Computed values

When Ba4Zn3Al4Si16 (P-43n) is calculated with r²SCAN, the K0 is 68 GPa.

When Fe3Co4Al (R-3m) is calculated with r²SCAN, the K0 is 206 GPa.

We ran r²SCAN on Zr2Nb2C3 (C2/m) and found that its K0 is 206 GPa.

We ran r2SCAN+rVV10 on MnIn23As8Se23Br (Cm) and found that its K0 is 32 GPa.

When Ba4Bi2Te (I-42d) is calculated with r2SCAN+rVV10, the K0 is 29 GPa.

We ran r2SCAN+U on MgNi2O4 (Cccm) and found that its K0 is 152 GPa.

When Na4LiCu5O6F2 (P2_1/m) is calculated with r²SCAN, the K0 is 43 GPa.

We ran r²SCAN on Cu2Mg10Zn13Te24 (Pm) and found that its K0 is 45 GPa.